- SrHg2 in P6/mmm, hexagonal: DFT-r2SCAN mercury electric field gradient (Vzz) 36.9 ×10²¹ V/m², EFG asymmetry parameter η at the Hg site 0.00
- Li4InOsO6 in C2, monoclinic: DFT-r2SCAN osmium electric field gradient (Vzz) -2.14 ×10²¹ V/m², EFG asymmetry parameter η at the Os site 0.35
- Ti2Pt2Au in P4/mbm, tetragonal: DFT-r2SCAN gold electric field gradient (Vzz) 18.4 ×10²¹ V/m², EFG asymmetry parameter η at the Au site 0.00, abs(CQ) for Au 244 MHz, highest pure quadrupole resonance frequency of gold 122 MHz
- BaPt2Al in Pmmn, orthorhombic: DFT-r2SCAN platinum electric field gradient (Vzz) 25.0 ×10²¹ V/m², EFG asymmetry parameter η at the Pt site 0.43
- Ca4AuSn3 in Pmm2, orthorhombic: DFT-r2SCAN gold electric field gradient (Vzz) 14.9 ×10²¹ V/m², EFG asymmetry parameter η at the Au site 0.38, abs(CQ) for Au 197 MHz, highest pure quadrupole resonance frequency of gold 101 MHz
- AgAuIn2S4 in I-42m: r2SCAN+rVV10 gold electric field gradient (Vzz) -7.44 ×10²¹ V/m², EFG asymmetry parameter η at the Au site 0.00, abs(CQ) for Au 98.4 MHz, highest pure quadrupole resonance frequency of gold 49.2 MHz
- HgPtO2 in R-3m, rhombohedral: DFT-r2SCAN mercury electric field gradient (Vzz) 15.8 ×10²¹ V/m², EFG asymmetry parameter η at the Hg site 0.00, abs(CQ) for Hg 148 MHz, highest pure quadrupole resonance frequency of mercury 74.0 MHz
- Ba8AuSb5 in I-4, tetragonal: r2SCAN+rVV10 gold electric field gradient (Vzz) -0.90 ×10²¹ V/m², EFG asymmetry parameter η at the Au site 0.00, abs(CQ) for Au 11.9 MHz, highest pure quadrupole resonance frequency of gold 5.93 MHz
- BaIr3Si7 in R-3c, rhombohedral: DFT-r2SCAN iridium electric field gradient (Vzz) 6.53 ×10²¹ V/m², EFG asymmetry parameter η at the Ir site 0.66
- BaAuSn3 in I4mm: DFT-r2SCAN gold electric field gradient (Vzz) -3.39 ×10²¹ V/m², EFG asymmetry parameter η at the Au site 0.00
- PtCu2 in I41/amd, tetragonal: DFT-r2SCAN platinum electric field gradient (Vzz) 4.49 ×10²¹ V/m², EFG asymmetry parameter η at the Pt site 0.35
- Sc2Pd5Au in Pbam: DFT-r2SCAN gold electric field gradient (Vzz) -15.7 ×10²¹ V/m², EFG asymmetry parameter η at the Au site 0.02, abs(CQ) for Au 207 MHz, highest pure quadrupole resonance frequency of gold 104 MHz